DFT results

Q: What does r2SCAN give for Fe2Ni4N (Cmmm, orthorhombic)?
A: The E_form is 0.02 eV atom⁻¹.

Q: What does r2SCAN give for In2B (Immm)?
A: The E_form is 0.15 eV atom⁻¹.

Q: What does r2SCANh give for LaNiO2 (C2/m)?
A: The E_form is -2.52 eV atom⁻¹.

Task: estimate the r2SCAN result for TiWN2 (P6_3/mmc, hexagonal).
Answer: E_form -0.97 eV atom⁻¹

Task: estimate the r2SCAN+rVV10 result for HgBeTe2 (I-42d, tetragonal).
Answer: E_form -0.30 eV atom⁻¹

Task: estimate the r2SCAN result for Ga2O (gallium(I) oxide) (P2_1/c, monoclinic).
Answer: E_form -1.14 eV atom⁻¹
Experiment gives Ga2O (phase not stated) a formation enthalpy of -85 kcal/mol (298 K).

Task: estimate the r2SCAN result for GeRu2O6 (P21/c).
Answer: E_form -1.39 eV atom⁻¹

Q: What does r2SCAN give for Ga2Al4O7 (P-3, trigonal)?
A: The E_form is -2.63 eV atom⁻¹.

Task: estimate the HSEsol result for LiAg2F6 (C2/c).
Answer: E_form -1.48 eV atom⁻¹

Q: What does r2SCAN+U give for Zn2Fe7O12 (C2/m)?
A: The E_form is -1.68 eV atom⁻¹.

Q: What does r2SCAN give for Co4PdZn5 (P2_1, monoclinic)?
A: The E_form is -0.10 eV atom⁻¹.

Q: What does r2SCAN give for Mn2Fe5GaN8 (Cmm2, orthorhombic)?
A: The E_form is -0.26 eV atom⁻¹.

Q: What does r2SCAN give for Co6Pt2C (Fm-3m)?
A: The E_form is 0.06 eV atom⁻¹.

Q: What does r2SCAN give for Ti4GaB6 (Cmmm)?
A: The E_form is -0.95 eV atom⁻¹.

Task: estimate the r2SCAN result for CrIrSi2 (P2_1/m, monoclinic).
Answer: E_form -0.41 eV atom⁻¹

Q: What does r2SCAN give for Mn2Al13 (P-1)?
A: The E_form is -0.06 eV atom⁻¹.

Q: What does SCAN give for LiNbN2 (R-3m, rhombohedral)?
A: The E_form is -1.11 eV atom⁻¹.

Q: What does r2SCAN give for V2OSe2 (I4/mmm, tetragonal)?
A: The E_form is -1.49 eV atom⁻¹.

Q: What does r2SCAN give for Mg6Bi3As (Ia-3, cubic)?
A: The E_form is -0.42 eV atom⁻¹.

Task: estimate the r2SCAN result for In3Al2N5 (Pna21).
Answer: E_form -0.14 eV atom⁻¹

Task: estimate the r2SCAN result for SrMn2Ge (C2/m, monoclinic).
Answer: E_form -0.34 eV atom⁻¹

Q: What does r2SCAN+rVV10 give for NiAs-type chromium(II) telluride?
A: The E_form is -0.36 eV atom⁻¹.

Task: estimate the r2SCAN result for AlTaO4 (C2/m).
Answer: E_form -3.21 eV atom⁻¹

Q: What does r2SCAN give for PaRu3B (Pm-3m, cubic)?
A: The E_form is -0.63 eV atom⁻¹.